DFT results

crystal, symmetry, case, method, remark, result
CsAsH2, #8, -, LDA, doubtful: it includes the strain energy of another functional's geometry, formation energy per atom -0.27 eV per atom
MgO, #156, "nitrogen replacing oxygen (site 4 of 6), site fraction 1/24", AM05, -, cell spin magnetic moment 1 μ_B; maximum spin magnetic moment on a single atom 0.780 μ_B
Hf4FeSi, P4/mcc, "(101) surface, 4.1 Å film", r²SCAN, -, mean nearest-neighbour distance 2.467 Å; slab thickness d between the centres of the outermost atoms 2.562 Å; shortest interatomic distance 2.330 Å
Cd3SnSe4, #121, "(100) surface, 9.4 Å thick film", r²SCAN+D3(BJ), -, conduction band minimum below the vacuum level 5.22 eV
HfP2O6F2, #164, -, SevenNet-l3i5+D3(BJ) (machine-learned potential), -, elastic tensor component C44 22.14 GPa; Poisson's ratio (Voigt–Reuss–Hill average) 0.191
Hf3VN4, R-3m, -, HSE, -, density of states within about 0.4 eV of the Fermi energy 0.308 states/eV per atom
LiGaMn2O6, #146, "nitrogen replacing oxygen (site 1 of 2), N doping level: 16.7%", GGA-PBEsol, -, cell spin magnetic moment 5 μ_B; maximum spin magnetic moment on a single atom 2.393 μ_B
InCrBF6, #1, "oxygen replacing fluorine (site 4 of 6), O doping level: 4.17%", r²SCAN+rVV10, -, cell spin magnetic moment 15 μ_B; maximum spin magnetic moment on a single atom 3.169 μ_B
RhBiS2, R-3m, "Mn substituting for Rh, 14.3% Mn", GGA-PBEsol, -, density of states within about 0.4 eV of the Fermi energy 0.322 states/eV per atom; spin polarization near EF -23.93 %; cell spin magnetic moment 2.783 μ_B; maximum spin magnetic moment on a single atom 2.539 μ_B
CePd2In8, #12, -, HSE12s, -, computed bandgap 0.00 eV
Bi2Al4O9, #55, "zirconium replacing bismuth, site fraction 1/4", GGA-PBEsol, doubtful: the cell isn't fully relaxed, computed largest energy gap near the Fermi level 2.768 eV; computed highest occupied to lowest unoccupied eigenvalue gap 0.000 eV
Ni2CuAl2, #160, "neutral aluminum monovacancy (next to 6 Al, 3 Cu and 3 Ni), 35 atoms per supercell", r²SCAN, -, density of states within about 0.4 eV of the Fermi energy 0.565 states/eV per atom
HfTi4S4Se6, #156, "antimony replacing titanium (site 2 of 4), Sb doping level: 25%", HSE06+D3(BJ), -, density of states within about 0.4 eV of the Fermi energy 0.194 states/eV per atom
La8Ir3RhAu3, R-3m, "neutral La vacancy (6-fold site), 30-atom cell, from the pure elements", r²SCAN, -, formation energy E_f 3.30 eV
Nb2Mo2O11, R-3m, "sheet, 1 layer", HSE06+D3, doubtful, hole effective mass mh* harmonically averaged over directions 1.433 mₑ
CrPt2Ni, #123, -, HSE, -, density of states within about 0.4 eV of the Fermi energy 0.492 states/eV per atom; spin polarization near EF 7.09 %; isotropic shear modulus μ (Hill approximation) 107.2 GPa; VRH-averaged elastic modulus E 271.7 GPa; elastic tensor component C11 381.0 GPa; elastic tensor component C12 59.54 GPa
double perovskite Ba2EuNbO6, #87, "neutral oxygen monovacancy (6-fold site), 30-atom supercell, referenced to the pure elements", r²SCAN, "doubtful: the run may have ended in a false, metastable or unconverged electronic or spin state", formation energy E_f 4.11 eV
Zn4Si3GeAs8, C2, -, r²SCAN, -, ρ 4.828 g/cc; mean nearest-neighbour distance 2.368 Å; unit-cell parameter a 7.938 Å; unit-cell parameter b 11.09 Å; lattice parameter c 7.955 Å; lattice parameter β (conventional cell) 90.02 °
SrAu2AgZn2, #164, "neutral strontium monovacancy, 36 atoms per supercell", r²SCAN, doubtful, density of states within about 0.4 eV of the Fermi energy 0.362 states/eV per atom
Cd2Hg2ZnS5, #8, "(010) surface, 8.1 Å thick film", optB88-vdW, -, conduction band minimum below the vacuum level 4.55 eV
Al3NPAs, #1, "carbon replacing nitrogen (site 2 of 2), site fraction 1/4", optB88-vdW, -, computed highest occupied to lowest unoccupied eigenvalue gap 0.000 eV
PuCl3, -, 2D form, GGA-PBEsol, -, maximum spin magnetic moment on a single atom 4.639 μ_B
RbCdBiBrCl5, #1, -, PET-OMAD-S (machine-learned potential), -, formation energy per atom -1.28 eV per atom
Mg2Ni3As, P63/mmc, "(10-10) surface, 8.6 Å film", HSEsol, doubtful: it includes the strain energy of another functional's geometry, surface energy γ 1.60 J m-2
SrInAlTe4, #125, "(100) surface, 12.4 Å thick film", r²SCAN+rVV10, -, conduction band minimum below the vacuum level 4.26 eV
TaSi2, #151, "bismuth replacing tantalum, site fraction 1/9", r²SCAN-L, -, ΔE_sub 6.36 eV
Mg3Y3PdCuAl, P3, "neutral Pd-on-Mg antisite, 27-atom cell", r²SCAN+SOC, -, density of states within about 0.4 eV of the Fermi energy 0.697 states/eV per atom
Au3Ag2Bi3, #193, "neutral gold antisite on the silver site, 32 atoms per supercell", GGA-PBEsol, -, density of states within about 0.4 eV of the Fermi energy 0.373 states/eV per atom
Ru2RhPt, #99, "(110) surface, 5.7 Å thick film", r²SCAN, -, work function φ 5.04 eV
SrAl2S4, #97, -, MS1, -, cell volume per atom 24.2 Å3/atom
IrRh4Al5, P4/mmm, -, r²SCAN, -, formation energy per atom -1.15 eV per atom
BaNi2Si, #194, "(11-20) surface, 10.0 Å thick film", HSE12, doubtful, density of states within about 0.2 eV of the Fermi energy 0.472 states/eV per atom